Computed values

1. lutetium zirconium cobalt silicide (LuZrCo2Si2) (P21/m), (100) face: DFT (r2SCAN) workfunction 2.61 eV
2. thallium molybdenum selenide (TlMo3Se3) (P63/m), (10-10) face: DFT (r2SCAN) workfunction 3.80 eV
3. zirconium silicide (Zr3Si) (P42/n), (001) face: DFT (r2SCAN) workfunction 3.78 eV
4. lithium copper selenide (LiCu2Se2) (P-421m), (001) face: DFT (r2SCAN) workfunction 5.49 eV
5. Ta2NbW5Os (C2/m), (100) surface: DFT (r2SCAN) workfunction 3.68 eV
6. intermetallic SrPd5 (P6/mmm), (20-21) face: DFT (r2SCAN) workfunction 3.97 eV
7. tantalum nitride (Ta2N3) (Cmcm), (001) face: DFT (r2SCAN) workfunction 3.66 eV
8. NbPt5Si2 (P4/mcc), (102) surface: r²SCAN+rVV10 workfunction 5.05 eV
9. tantalum gallium arsenide (TaGaAs) (I4/mmm), (112) face: DFT (r2SCAN) workfunction 4.48 eV
10. tetragonal iron hemiboride, (312) face: DFT (r2SCAN) workfunction 4.44 eV [expt.: Fe2B (I4/mcm): work function = 3.3 eV]
11. Hf4InGaN2 (Pmmn), (101) surface: DFT (r2SCAN) workfunction 3.69 eV
12. Ti6Al4N3 (R-3m), (0001) surface: DFT (r2SCAN) workfunction 4.01 eV
13. terbium iridium boride (TbIr3B2) (P6/mmm), (10-11) face: DFT (r2SCAN) workfunction 4.19 eV
14. copper arsenide (Cu11As) (P-3m1), (10-11) face: DFT (r2SCAN) workfunction 4.54 eV
15. intermetallic TiTa4Re4Os (R-3m), (11-20) face: DFT (r2SCAN) workfunction 4.82 eV
16. intermetallic TaPd12 (Im-3), (211) face: DFT (r2SCAN) workfunction 4.72 eV